{"compound": "C5H10N7NaO2(101) slab", "space_group": "#2", "system": "H (out of NaH) termination above O (out of H2O), 2 H (out of H2O), N, CN, Na (out of NaH) and N, from the bulk band edges", "method": "r²SCAN+rVV10", "CBM depth below vacuum [eV]": 1.18}
{"compound": "Sr2ScGaO5", "space_group": "Ima2", "system": "La on Sr's site, in the growth that favours it most", "method": "r²SCAN with HSE06 band edges", "formation energy at the VBM for charge state +1 [eV]": -2.74, "formation energy at the VBM for charge state -1 [eV]": 4.86}
{"compound": "PdGeSeS2", "space_group": "#12", "system": "Pd-site Gd", "method": "DD-RSH-CAM", "remark": "4f levels left out", "(+/0) level relative to the valence band maximum [eV]": 1.75, "(+/0) level's depth below the conduction band minimum [eV]": 0.73, "(0/−) level relative to the valence band maximum [eV]": 2.45, "(0/−) level's depth below the conduction band minimum [eV]": 0.03}
{"compound": "Ba5Sb4(201) slab", "space_group": "#64", "system": "a half layer of Ba termination above Ba and 2 Sb, from the bulk band edges", "method": "r²SCAN+rVV10", "CBM depth below vacuum [eV]": 2.63}
{"compound": "GdMoO4Cl", "space_group": "C2/m", "system": "(001) surface, ending in O over Mo, from the bulk band edges", "method": "HSE06 hybrid DFT", "IP [eV]": 8.80}
{"compound": "Sr6Al7O16F", "space_group": "#122", "system": "O monovacancy, 16e (0.07, 0.19, 0.31)", "method": "DD-RSH-CAM", "remark": "further charges may be stable", "(2+/0) level relative to the valence band maximum [eV]": 6.30, "(2+/0) level's depth below the conduction band minimum [eV]": 1.40}
{"compound": "Ca4MgSi2N6", "space_group": "#70", "system": "N monovacancy, 16f lattice site located at 0.12, 0.49, 0.12", "method": "HSE06 hybrid DFT", "(3+/2+) level relative to the valence band maximum [eV]": 0.33, "(3+/2+) level's depth below the conduction band minimum [eV]": 3.31, "(2+/+) level relative to the valence band maximum [eV]": 0.61, "(2+/+) level's depth below the conduction band minimum [eV]": 3.04, "(+/0) level relative to the valence band maximum [eV]": 2.67, "(+/0) level's depth below the conduction band minimum [eV]": 0.98}
{"compound": "Ba3SiI2", "space_group": "#70", "system": "neutral I monovacancy, 16g (0.12, 0.12, 0.38), iodine-rich growth", "method": "r²SCAN+rVV10", "ΔEf [eV]": 3.77}
{"compound": "B2 YZn(110) slab", "system": "YZn termination above YZn", "method": "r2SCAN meta-GGA", "mean of the two principal surface stresses (tension positive) [N/m]": 1.1}
{"compound": "SrSiN2", "space_group": "P21/c", "system": "Al on Si's site", "method": "r²SCAN with HSE06 band edges", "remark": "further charges may be stable", "(0/−) level relative to the valence band maximum [eV]": 0.59, "(0/−) level's depth below the conduction band minimum [eV]": 3.48}
{"compound": "YZn12", "space_group": "I4/mmm", "system": "(100) surface, ending in half a plane of Zn over YZn4", "method": "r2SCAN meta-GGA", "work function φ [eV]": 4.29}
{"compound": "Cr3Si-type Nb3Al(100) slab", "system": "Nb termination above Nb2Al and, on the other side, Nb2Al termination above Nb", "method": "r2SCAN meta-GGA", "surface energy averaged over both terminations [J m-2]": 2.24, "average isotropic surface stress (positive = tensile) [N/m]": 2.2}
{"compound": "Mg4Te3S", "space_group": "#31", "system": "Mg-site vanadium, 2a site at x = 0, y = 0.83, z = 0.45, growth conditions giving the lowest defect formation energy", "method": "r²SCAN+rVV10 with HSE06 band edges", "formation energy with the Fermi level at midgap [eV]": 1.18}
{"compound": "CuPdSbS3", "space_group": "P212121", "system": "Gd on Pd's site", "method": "HSE06 hybrid DFT", "remark": "further charges may be stable; 4f levels left out", "(+/0) level relative to the valence band maximum [eV]": 1.33, "(+/0) level's depth below the conduction band minimum [eV]": 0.02}
{"compound": "AgHI2", "space_group": "#49", "method": "r²SCAN+rVV10", "electron affinity of an isolated layer [eV]": 2.52, "overall nucleus-to-nucleus thickness of the 2D sheet [Å]": 3.05, "center-to-center distance between adjacent layers in the bulk [Å]": 6.03, "distance of closest approach between atoms of different layers [Å]": 3.93}
{"compound": "UIrGa5(100) slab", "space_group": "#123", "system": "3 Ga termination above UIrGa2 and, on the other side, UIrGa2 termination above 3 Ga", "method": "r2SCAN meta-GGA", "surface energy averaged over both terminations [J m-2]": 1.43, "average isotropic surface stress (positive = tensile) [N/m]": 1.2}
{"compound": "Y5Ga3(021) slab", "space_group": "#12", "system": "Y termination above Y and Ga", "method": "r2SCAN meta-GGA", "mean of the two principal surface stresses (tension positive) [N/m]": 0.6}
{"compound": "rutile PdO2(101) slab", "system": "O termination above Pd", "method": "r2SCAN meta-GGA", "E_surf [J m-2]": 1.57}
{"compound": "GeAs2O4", "space_group": "P21/c", "system": "interstitial O, in the growth that favours it most", "method": "r²SCAN with HSE06 band edges", "remark": "further charges may be stable", "formation energy with the Fermi level at midgap [eV]": 1.10}
{"compound": "La2SiO5", "space_group": "#15", "system": "O-site N, 8f lattice site located at 0.12, 0.22, 0.31", "method": "r²SCAN with HSE06 band edges", "full width at half maximum of the emission band at room temperature for electron capture at charge 0 [eV]": 0.69}
{"compound": "Ni2MnIn(100) slab", "space_group": "#225", "system": "2 Ni termination above MnIn", "method": "r2SCAN meta-GGA", "work function φ [eV]": 4.15}
{"compound": "Ca2SiB2O7", "space_group": "P-421m", "system": "Si vacancy, in the growth that favours it most", "method": "r²SCAN with HSE06 band edges", "remark": "further charges may be stable", "formation energy at the VBM for charge state -4 [eV]": 18.78}
{"compound": "Ca5Ge3O11(001) slab", "space_group": "#2", "system": "a half layer of Ca termination above O, from the bulk band edges", "method": "HSE06 hybrid DFT", "CBM depth below vacuum [eV]": -0.43}
{"compound": "Mg2ZnO3", "space_group": "#36", "system": "Mg-site Al", "method": "DD-RSH-CAM", "(+/0) level relative to the valence band maximum [eV]": 6.18, "(+/0) level's depth below the conduction band minimum [eV]": 0.11}
{"compound": "Ca2TiSnSi2O10", "space_group": "#2", "system": "Ca monovacancy", "method": "r²SCAN with HSE06 band edges", "unpaired-electron count n_unp at a net charge of +3": 1, "unpaired-electron count n_unp at a net charge of +2": 0.00, "unpaired-electron count n_unp at a net charge of +1": 1, "unpaired-electron count n_unp at a net charge of 0": 0.00, "unpaired-electron count n_unp at a net charge of -1": 1, "unpaired-electron count n_unp at a net charge of -2": 0.00}
{"compound": "LiEu4B3N6", "space_group": "#229", "system": "neutral Li monovacancy, Li-rich regime", "method": "r2SCAN meta-GGA", "formation energy without structural relaxation [eV]": 1.61, "change in net magnetisation [Bohr magnetons]": -1}
{"compound": "ZnSe", "system": "Cl migration by the interstitial mechanism, zinc-blende, charge +1", "method": "CCSD(T) embedded in RPA+", "remark": "this method missed its lab check", "migration energy for three-dimensional diffusion [eV]": 0.62}
{"compound": "Hf3ZrSe8", "space_group": "#166", "method": "r²SCAN+rVV10", "E_form [eV atom⁻¹]": -1.54}
{"compound": "Ca4P2O", "space_group": "I4/mmm", "system": "(101) surface, ending in Ca over P, from the bulk band edges", "method": "HSE06 hybrid DFT", "IP [eV]": 3.21}
{"compound": "SnO(110) slab", "space_group": "#64", "system": "O termination above Sn, pattern: 2 of 2 that end so", "method": "r²SCAN+rVV10", "O surface-atom displacement along the outward normal, referenced to the slab center [Å]": -0.18}
{"compound": "YFe4Ge2(100) slab", "space_group": "#136", "system": "Ge termination above Fe", "method": "r2SCAN meta-GGA", "mean of the two principal surface stresses (tension positive) [N/m]": 0.5}
{"compound": "Gd6BiO12", "space_group": "R-3", "system": "(21-34) surface, ending in GdO3 over Gd4BiO6", "method": "r2SCAN meta-GGA", "mean of the two principal surface stresses (tension positive) [N/m]": 0.6}